Computed values

Within PBEsol ΔSCF on r2SCAN+rVV10 geometries, a surface Hf atom (bonded to 6 O and H, and to C of the adsorbate; 1.6 Å below the adsorbate-free surface's top heavy atom) beside intact adsorbed ZnEt2 on OH-terminated m-HfO₂(1̄11) (terminal OH: 2.3 nm⁻², bridging OH: 2.3 nm⁻²) (areal coverage of 0.76 per square nanometer) (remark: its lab check passed, but had no case like this; its calibration, in a metal, may not carry over; less sure for a transition metal in a compound) is found to have an EB(Hf 4f7/2) (adsorbate-free surface E_vac = 0, calibrated to one experimental line) of 21.04 eV.